[DFT-r2SCAN] Mg3ZnO4 (R-3m), H atom occupying an O lattice site (next to 6 Mg), site fraction 1/36 (remark: doubtful: it includes the strain energy of another functional's geometry): substitution energy E_sub = 7.37 eV
[TPSS] GST124 (R-3m), Ga atom occupying a Ge lattice site, site fraction 1/4 (remark: doubtful: it includes the strain energy of another functional's geometry): substitution energy E_sub = -0.25 eV
[DFT-r2SCAN] rock-salt tantalum carbide (Fm-3m), B atom occupying a C lattice site, site fraction 1/16 (remark: doubtful: it includes the strain energy of another functional's geometry): substitution energy E_sub = 0.14 eV
[PBE+rVV10L] hexagonal molybdenum disilicide, Zr atom occupying a Mo lattice site, site fraction 1/9 (remark: doubtful: it includes the strain energy of another functional's geometry): substitution energy E_sub = 0.12 eV
[PET-MAD-S 1.6+D3(BJ) (machine-learned potential)] arsenic telluride (C2/m), Pb atom occupying an As lattice site (next to 6 Te), site fraction 1/12: substitution energy E_sub = -0.58 eV
[MACE-MPA-0 (machine-learned potential)] TiPd2Te4Se2 (P3m1), Cl atom occupying a Te lattice site (site 1 of 4), site fraction 1/16 (remark: doubtful: it includes the strain energy of another functional's geometry): substitution energy E_sub = -1.15 eV
[r2SCAN+D3(BJ)] BiSbSeTe2 (Cm), Cl atom occupying a Se lattice site (3-fold site), site fraction 1/6 (remark: doubtful): substitution energy E_sub = -0.35 eV
[PET-OMat-S (machine-learned potential)] fluorite-type cobalt disilicide (Fm-3m), Au atom occupying a Co lattice site, site fraction 1/8: substitution energy E_sub = 1.73 eV
[SevenNet-0 (machine-learned potential)] HgMg4ZnS4Se2 (Cm), N atom occupying a S lattice site (site 1 of 4), site fraction 1/8: substitution energy E_sub = 2.66 eV
[DFT-PBEsol] CdHg2Te3 (C2), Cu atom occupying a Hg lattice site, site fraction 1/8 (remark: doubtful: it includes the strain energy of another functional's geometry): substitution energy E_sub = 0.69 eV
[DFT-PBE] Ti2ReRu (Fm-3m), Cr atom occupying a Re lattice site, site fraction 1/8: substitution energy E_sub = 0.59 eV
[RPBE] Al4HfZrC5 (Cm), Sn atom occupying an Al lattice site (site 2 of 4), site fraction 1/12 (remark: doubtful: it includes the strain energy of another functional's geometry): substitution energy E_sub = 2.25 eV
[MACE-MPA-0 (machine-learned potential)] B2 NiAl (Pm-3m), Ga substituting for Al, 1 in 16: substitution energy E_sub = 0.59 eV
[DFT-PBE] eta-MgZn2, Sc atom occupying a Mg lattice site, site fraction 1/12 (remark: doubtful: it includes the strain energy of another functional's geometry): substitution energy E_sub = -1.03 eV
[PET-OMat-S (machine-learned potential)] TiNbAl6 (C2/m), Ga substituting for Al (next to 8 Al, 1 Nb and 3 Ti), 1 in 18: substitution energy E_sub = 0.11 eV
[DFT-PBE] MgZnO2 (P-4m2), Au substituting for Mg, under +2% of biaxial strain in the (001) plane, 1 in 8: substitution energy E_sub = 6.81 eV
[DFT-r2SCAN] cubic vanadium carbide, S atom occupying a C lattice site, site fraction 1/16 (remark: doubtful): substitution energy E_sub = 0.44 eV
[SevenNet-l3i5 (machine-learned potential)] AlBN2 (P-4m2), In atom occupying an Al lattice site, site fraction 1/8: substitution energy E_sub = 4.94 eV
[MACE-MPA-0 (machine-learned potential)] In5AlSb6 (P1), Si atom occupying an In lattice site (site 1 of 5), site fraction 1/10: substitution energy E_sub = 1.04 eV
[SevenNet-l3i5 (machine-learned potential)] Sn2GeSiO8 (Cmmm), Sb substituting for Sn, 1 in 4: substitution energy E_sub = 1.42 eV
[LAK] HfZr3Si4S4 (I4mm), N substituting for S (next to 5 Zr), 1 in 8 (remark: doubtful: it includes the strain energy of another functional's geometry): substitution energy E_sub = 1.91 eV
[DFT-r2SCAN] ThRh2Si2 (I4/mmm), Bi atom occupying a Si lattice site, site fraction 1/10: substitution energy E_sub = 2.54 eV
[DFT-PBE] WReO6 (Fm-3m), Ta atom occupying a W lattice site, site fraction 1/4 (remark: doubtful): substitution energy E_sub = -1.52 eV
[PW91] Sr3ZrTi2O9 (P-3), Nb atom occupying a Ti lattice site, site fraction 1/6 (remark: doubtful: it includes the strain energy of another functional's geometry): substitution energy E_sub = 1.85 eV